{"compound": "(001) Au2 Ca5 surface", "space_group": "C2/c", "system": "outermost layer CaAu, subsurface Ca", "method": "r2SCAN", "azimuthally averaged tensile surface stress [N/m]": 0.3}
{"compound": "(111) B2 MgAg surface", "system": "outermost layer half a plane of Ag, subsurface Mg", "method": "r2SCAN", "azimuthally averaged tensile surface stress [N/m]": 0.8}
{"compound": "ThAu", "space_group": "Cmcm", "system": "(001) surface, ending in ThAu over ThAu", "method": "r2SCAN", "azimuthally averaged tensile surface stress [N/m]": 1.7}
{"compound": "Y2Pt", "space_group": "Pnma", "system": "(010) surface, ending in Y2Pt over Y2Pt", "method": "r2SCAN", "azimuthally averaged tensile surface stress [N/m]": 0.2}
{"compound": "(011) B4 Hf3 surface", "space_group": "Immm", "system": "outermost layer half a plane of Hf, subsurface Hf and B", "method": "r2SCAN", "azimuthally averaged tensile surface stress [N/m]": 2.5}
{"compound": "(10-10) In1 La1 Pd1 surface", "space_group": "P-62m", "system": "outermost layer La, subsurface Pd", "method": "r2SCAN", "azimuthally averaged tensile surface stress [N/m]": 1.0}
{"compound": "(001) Co1 Pd2 Pt2 surface", "space_group": "I4/mmm", "system": "outermost layer Pd, subsurface Pt", "method": "r2SCAN", "azimuthally averaged tensile surface stress [N/m]": 1.8}
{"compound": "CdZnSe2", "space_group": "Pmn21", "system": "(110) surface, ending in CdZnSe2 over CdZnSe2", "method": "r2SCAN+rVV10", "azimuthally averaged tensile surface stress [N/m]": 0.2}